Relaxed structures from a DFT study of an SnS-type monolayer of SiGeTe2 (Si and Te above, Ge and Te below)

They can include metastable forms, forms that only their symmetry keeps from distorting, and reference structures, such as a clean host or a free molecule. Many lattices were held, and may come from another functional.

A free-standing sheet (1 Ge, 1 Si and 2 Te atoms), relaxed in r2SCAN+rVV10 with the lattice free:
4
Lattice="4.3887 0 0 0 4.1223 0 0 0 17" pbc="T T F"
Te 0.046 0 7.053
Ge 2.559 2.061 7.272
Si 0.39 0 9.666
Te 2.192 2.061 9.947

A free-standing sheet (1 Ge, 1 Si and 2 Te atoms), relaxed in r2SCAN+rVV10:
4
Lattice="4.3887 0 0 0 4.1223 0 0 0 17" pbc="T T F"
Te 0.199 0 7.025
Ge 2.394 2.061 7.306
Si 0.199 0 9.632
Te 2.394 2.061 9.975

A free-standing sheet (1 Ge, 1 Si and 2 Te atoms), relaxed in r2SCAN+rVV10:
4
Lattice="4.3887 0 0 0 4.1223 0 0 0 17" pbc="T T F"
Te 0.046 0 7.053
Ge 2.559 2.061 7.272
Si 0.39 0 9.666
Te 2.191 2.061 9.947

A free-standing sheet (1 Ge, 1 Si and 2 Te atoms), relaxed in r2SCAN+rVV10:
4
Lattice="4.3887 0 0 0 4.1223 0 0 0 17" pbc="T T F"
Te 1.294 0 6.737
Ge 2.758 2.061 8.068
Si 4.322 0 8.932
Te 1.201 2.061 10.263

A free-standing sheet (1 Ge, 1 Si and 2 Te atoms), relaxed in r2SCAN+rVV10 with the lattice free:
4
Lattice="4.1826 0 0 0 4.1826 0 0 0 17" pbc="T T F"
Te 0.19 0 7.005
Ge 2.281 2.091 7.318
Si 0.19 0 9.622
Te 2.281 2.091 9.992

A free-standing sheet (1 Ge, 1 Si and 2 Te atoms), relaxed in r2SCAN+rVV10 with the lattice free:
4
Lattice="4.2177 0.0181 0 0.0181 4.2177 0 0 0 17" pbc="T T F"
Te 0.13 4.139 7.028
Ge 2.39 2.199 7.293
Si 0.297 0.106 9.645
Te 2.203 2.012 9.971

A free-standing sheet (1 Ge, 1 Si and 2 Te atoms), relaxed in r2SCAN+rVV10:
4
Lattice="4.3887 0 0 0 4.1223 0 0 0 17" pbc="T T F"
Te 0.199 4.011 7.04
Ge 2.394 2.174 7.291
Si 0.199 0.148 9.647
Te 2.394 1.912 9.96

A free-standing sheet (1 Ge, 1 Si and 2 Te atoms), relaxed in r2SCAN+rVV10 while held at one point of the path of reversal:
4
Lattice="4.3887 0 0 0 4.1223 0 0 0 17" pbc="T T F"
Te 0.18 0 7.025
Ge 2.369 2.061 7.305
Si 0.262 0 9.634
Te 2.375 2.061 9.975

A free-standing sheet (1 Ge, 1 Si and 2 Te atoms), relaxed in r2SCAN+rVV10 while held at one point of the path of reversal:
4
Lattice="4.3887 0 0 0 4.1223 0 0 0 17" pbc="T T F"
Te 0.2 4.01 7.06
Ge 2.396 2.174 7.314
Si 0.197 0.149 9.667
Te 2.394 1.912 9.981

A free-standing sheet (1 Ge, 1 Si and 2 Te atoms), relaxed in r2SCAN with the lattice free:
4
Lattice="4.4796 0 0 0 4.1204 0 0 0 17" pbc="T T F"
Te 0.03 0 7.086
Ge 2.637 2.06 7.273
Si 0.414 0 9.695
Te 2.212 2.06 9.946

A free-standing sheet (1 Ge, 1 Si and 2 Te atoms), relaxed in r2SCAN:
4
Lattice="4.4796 0 0 0 4.1204 0 0 0 17" pbc="T T F"
Te 0.204 0 7.034
Ge 2.443 2.06 7.301
Si 0.204 0 9.636
Te 2.443 2.06 9.966

A free-standing sheet (1 Ge, 1 Si and 2 Te atoms), relaxed in r2SCAN:
4
Lattice="4.4796 0 0 0 4.1204 0 0 0 17" pbc="T T F"
Te 0.031 0 7.069
Ge 2.637 2.06 7.259
Si 0.414 0 9.678
Te 2.212 2.06 9.93

A free-standing sheet (1 Ge, 1 Si and 2 Te atoms), relaxed in r2SCAN:
4
Lattice="4.4796 0 0 0 4.1204 0 0 0 17" pbc="T T F"
Te 1.331 0 6.747
Ge 2.805 2.06 8.072
Si 4.421 0 8.929
Te 1.217 2.06 10.252

A free-standing sheet (1 Ge, 1 Si and 2 Te atoms), relaxed in r2SCAN with the lattice free:
4
Lattice="4.2 0 0 0 4.2 0 0 0 17" pbc="T T F"
Te 0.191 0 7.008
Ge 2.291 2.1 7.315
Si 0.191 0 9.624
Te 2.291 2.1 9.989

A free-standing sheet (1 Ge, 1 Si and 2 Te atoms), relaxed in r2SCAN with the lattice free:
4
Lattice="4.2428 0.0234 0 0.0234 4.2428 0 0 0 17" pbc="T T F"
Te 0.131 4.158 7.035
Ge 2.416 2.224 7.287
Si 0.305 0.113 9.65
Te 2.21 2.018 9.964

A free-standing sheet (1 Ge, 1 Si and 2 Te atoms), relaxed in r2SCAN:
4
Lattice="4.4796 0 0 0 4.1204 0 0 0 17" pbc="T T F"
Te 0.204 4.003 7.051
Ge 2.443 2.183 7.284
Si 0.204 0.156 9.652
Te 2.443 1.898 9.948

A free-standing sheet (1 Ge, 1 Si and 2 Te atoms), relaxed in r2SCAN while held at one point of the path of reversal:
4
Lattice="4.4796 0 0 0 4.1204 0 0 0 17" pbc="T T F"
Te 0.221 0 7.036
Ge 2.183 2.06 7.269
Si 0.486 0 9.669
Te 2.404 2.06 9.963

A free-standing sheet (1 Ge, 1 Si and 2 Te atoms), relaxed in r2SCAN while held at one point of the path of reversal:
4
Lattice="4.4796 0 0 0 4.1204 0 0 0 17" pbc="T T F"
Te 0.204 4.001 7.071
Ge 2.447 2.185 7.308
Si 0.2 0.157 9.672
Te 2.443 1.898 9.97

A free-standing sheet (1 Ge, 1 Si and 2 Te atoms), relaxed in PBEsol with the lattice free:
4
Lattice="4.2079 0 0 0 4.1209 0 0 0 17" pbc="T T F"
Te 0.095 0 7.032
Ge 2.382 2.06 7.322
Si 0.322 0 9.648
Te 2.173 2.06 9.997

A free-standing sheet (1 Ge, 1 Si and 2 Te atoms), relaxed in PBEsol:
4
Lattice="4.2079 0 0 0 4.1209 0 0 0 17" pbc="T T F"
Te 0.191 0 7.006
Ge 2.295 2.06 7.322
Si 0.191 0 9.621
Te 2.295 2.06 9.993

A free-standing sheet (1 Ge, 1 Si and 2 Te atoms), relaxed in PBEsol:
4
Lattice="4.2079 0 0 0 4.1209 0 0 0 17" pbc="T T F"
Te 0.095 0 7.018
Ge 2.382 2.06 7.307
Si 0.322 0 9.634
Te 2.173 2.06 9.982

A free-standing sheet (1 Ge, 1 Si and 2 Te atoms), relaxed in PBEsol:
4
Lattice="4.2079 0 0 0 4.1209 0 0 0 17" pbc="T T F"
Te 1.217 0 6.725
Ge 2.668 2.06 8.038
Si 4.126 0 8.962
Te 1.17 2.06 10.275

A free-standing sheet (1 Ge, 1 Si and 2 Te atoms), relaxed in PBEsol with the lattice free:
4
Lattice="4.1391 0 0 0 4.1391 0 0 0 17" pbc="T T F"
Te 0.188 0 6.999
Ge 2.258 2.07 7.327
Si 0.188 0 9.617
Te 2.258 2.07 9.999

A free-standing sheet (1 Ge, 1 Si and 2 Te atoms), relaxed in PBEsol with the lattice free:
4
Lattice="4.1547 0.0078 0 0.0078 4.1547 0 0 0 17" pbc="T T F"
Te 0.141 4.099 7.011
Ge 2.317 2.128 7.313
Si 0.268 0.079 9.629
Te 2.2 2.012 9.988

A free-standing sheet (1 Ge, 1 Si and 2 Te atoms), relaxed in PBEsol:
4
Lattice="4.2079 0 0 0 4.1209 0 0 0 17" pbc="T T F"
Te 0.191 4.039 7.015
Ge 2.295 2.128 7.312
Si 0.191 0.115 9.63
Te 2.295 1.96 9.985

A free-standing sheet (1 Ge, 1 Si and 2 Te atoms), relaxed in PBEsol while held at one point of the path of reversal:
4
Lattice="4.2079 0 0 0 4.1209 0 0 0 17" pbc="T T F"
Te 0.164 0 7.008
Ge 2.313 2.06 7.32
Si 0.234 0 9.623
Te 2.262 2.06 9.99

A free-standing sheet (1 Ge, 1 Si and 2 Te atoms), relaxed in PBEsol while held at one point of the path of reversal:
4
Lattice="4.2079 0 0 0 4.1209 0 0 0 17" pbc="T T F"
Te 0.191 4.04 7.035
Ge 2.295 2.126 7.333
Si 0.192 0.116 9.651
Te 2.295 1.96 10.006

A free-standing sheet (1 Ge, 1 Si and 2 Te atoms), relaxed in LDA with the lattice free:
4
Lattice="4.175 0 0 0 4.0963 0 0 0 17" pbc="T T F"
Te 0.097 0 7.038
Ge 2.363 2.048 7.325
Si 0.314 0 9.648
Te 2.161 2.048 9.99

A free-standing sheet (1 Ge, 1 Si and 2 Te atoms), relaxed in LDA:
4
Lattice="4.175 0 0 0 4.0963 0 0 0 17" pbc="T T F"
Te 0.19 0 7.014
Ge 2.277 2.048 7.324
Si 0.19 0 9.621
Te 2.277 2.048 9.985

A free-standing sheet (1 Ge, 1 Si and 2 Te atoms), relaxed in LDA:
4
Lattice="4.175 0 0 0 4.0963 0 0 0 17" pbc="T T F"
Te 0.097 0 7.024
Ge 2.363 2.048 7.311
Si 0.314 0 9.634
Te 2.161 2.048 9.976

A free-standing sheet (1 Ge, 1 Si and 2 Te atoms), relaxed in LDA:
4
Lattice="4.175 0 0 0 4.0963 0 0 0 17" pbc="T T F"
Te 1.206 0 6.735
Ge 2.65 2.048 8.035
Si 4.086 0 8.965
Te 1.167 2.048 10.265

A free-standing sheet (1 Ge, 1 Si and 2 Te atoms), relaxed in LDA with the lattice free:
4
Lattice="4.1133 0 0 0 4.1133 0 0 0 17" pbc="T T F"
Te 0.187 0 7.007
Ge 2.244 2.057 7.329
Si 0.187 0 9.618
Te 2.244 2.057 9.991

A free-standing sheet (1 Ge, 1 Si and 2 Te atoms), relaxed in LDA with the lattice free:
4
Lattice="4.1269 0.0064 0 0.0064 4.1269 0 0 0 17" pbc="T T F"
Te 0.139 4.073 7.019
Ge 2.301 2.113 7.316
Si 0.263 0.075 9.629
Te 2.187 2 9.981

A free-standing sheet (1 Ge, 1 Si and 2 Te atoms), relaxed in LDA:
4
Lattice="4.175 0 0 0 4.0963 0 0 0 17" pbc="T T F"
Te 0.19 4.016 7.022
Ge 2.277 2.116 7.314
Si 0.19 0.11 9.63
Te 2.277 1.951 9.978

A free-standing sheet (1 Ge, 1 Si and 2 Te atoms), relaxed in LDA while held at one point of the path of reversal:
4
Lattice="4.175 0 0 0 4.0963 0 0 0 17" pbc="T T F"
Te 0.164 0 7.016
Ge 2.296 2.048 7.322
Si 0.228 0 9.624
Te 2.246 2.048 9.983

A free-standing sheet (1 Ge, 1 Si and 2 Te atoms), relaxed in LDA while held at one point of the path of reversal:
4
Lattice="4.175 0 0 0 4.0963 0 0 0 17" pbc="T T F"
Te 0.189 4.017 7.042
Ge 2.276 2.114 7.335
Si 0.191 0.11 9.651
Te 2.278 1.951 9.999

A free-standing sheet (4 Ge, 4 Si and 8 Te atoms), loosely relaxed in r2SCAN+rVV10:
16
Lattice="8.7774 0 0 0 8.2445 0 0 0 17" pbc="T T F"
Te 0.17 4.082 7.042
Te 4.561 4.082 7.043
Te 0.173 8.204 7.043
Te 4.558 8.204 7.042
Ge 2.686 2.025 7.263
Ge 7.072 2.023 7.263
Ge 2.683 6.145 7.263
Ge 7.075 6.147 7.263
Si 0.515 4.086 9.655
Si 4.905 4.085 9.657
Si 0.516 8.208 9.656
Si 4.903 8.208 9.655
Te 2.317 2.02 9.937
Te 6.703 2.021 9.936
Te 2.313 6.143 9.936
Te 6.705 6.142 9.937
